Pt₄PdZn₅ (110) surface (P4/mmm), 4.0 Å film; r2SCAN meta-GGA; electron work function 4.8 eV
BaCu2Al3 (P6/mmm), Ni substituting for Cu, 1 in 12; DFT (PBEsol); density of states within about 0.4 eV of the Fermi energy 0.404 states/eV per atom
Pd₅AgP (P4/mmm), mercury substitutional on silver (Hg_{Ag}), 1 in 4; r2SCAN meta-GGA; ΔE_sub -0.6 eV
Hf3Rh2NiInAl2 (Cm); r2SCAN+SOC; density of states within about 0.4 eV of the Fermi energy 0.444 states/eV per atom
Ti3Pt4Bi4 (I-42m); DFT (PBEsol); E_form -0.5 eV atom⁻¹
Ca₅Mg (P6̄m2); DFT-LDA; density of states within about 0.4 eV of the Fermi energy 1.266 states/eV per atom
ordered Sn₀.₇₅Ge₀.₂₅O₂ (001) surface (Immm), 10.0 Å film; HSE06 hybrid DFT; calculated lowest direct band-gap energy E_dir 2.494 eV
Nb3WAl2C2 (P3m1), B substituting for C (next to 6 Nb), 1 in 8; r2SCAN+SOC; density of states within about 0.4 eV of the Fermi energy 0.350 states/eV per atom
ScCoGe (P6̄2m); MACE-MPA-0 (machine-learned potential); E_form -0.7 eV atom⁻¹
Mn₃Ga₂Al₂, (100)-oriented slab, about 8 Å thick (on the ordered crystal's own axes), with Tl for the outermost Al; r2SCAN meta-GGA; calculated E_gap 0.0 eV
LaCu₃Ge₂ (P6₃/mmc); HSE12; calculated E_gap 0.0 eV
V₂S₃ (112̄0) surface (R3̄c), 11.2 Å film; DFT (PBEsol) (remark: doubtful); electron work function 5.0 eV
NaLiNb2Se4 (P-3m1); r2SCAN meta-GGA; E_form -1.2 eV atom⁻¹
TiWB₂ (Pmc2₁), neutral boron self-interstitial (Bᵢ), 32-atom cell, from the pure elements; PET-MAD-S 1.6 (machine-learned potential); energy of formation 3.4 eV
CsVS₂O₈ (P3̄), neutral interstitial lithium atom (Liᵢ), 36-atom cell; vdW-DF-cx; total magnetization of the cell 7 Bohr magnetons; maximum atom-resolved spin moment 2.131 Bohr magnetons
ordered Hf₀.₅Ti₀.₅SeTe (Cm); DFT-LDA (remark: doubtful: it includes the strain energy of another functional's geometry); E_form -1.0 eV atom⁻¹
Ge5Si3C2 (Imm2), (010) surface, 3.6 Å film; HSE06 hybrid DFT (remark: doubtful); density of states within about 0.2 eV of the Fermi energy 0.212 states/eV per atom
NiAu2In, (100) film, about 8 Å thick ({110} on the underlying tetragonal axes); vdW-DF-C09; electron work function 4.7 eV
Ti2Ag3 (P4/nmm), (110) surface, 9.4 Å film; DFT (PBEsol); magnetic moment per atom 0.2 Bohr magnetons per atom
Sc₅Pd₂As (Fmmm), neutral scandium self-interstitial (Scᵢ), 32-atom cell, from the pure elements; DFT (PBEsol); energy of formation 2.8 eV
Ca₃Ga₅ (P2₁/m), silicon substitutional on gallium (Si_{Ga}) (site 1 of 3), 1 in 20; r2SCAN+SOC (remark: doubtful: it includes the strain energy of another functional's geometry); ΔE_sub 0.1 eV
Li₃CeSb₂ (101̄0) surface (P3̄m1), 7.9 Å film; DFT (PBEsol); electron work function 3.4 eV
SnH₂F₂ (P2₁); rVV10; volume 15 Å³ per atom
ordered AlP₀.₂₅As₀.₇₅ (112̄0) surface (P3m1), 7.9 Å film; WC; CBM depth below vacuum 3.9 eV